Simulation summary

| formula | symmetry | functional | remark | highest zone-center phonon [cm-1] |
|---|---|---|---|---|
| cubic perovskite NiAgF₃ | - | r2SCAN+U | has imaginary modes; without LO-TO splitting | 509 |
| TaCrBa₂O₆ | Fm3̄m | r2SCAN+U | without LO-TO splitting | 793 |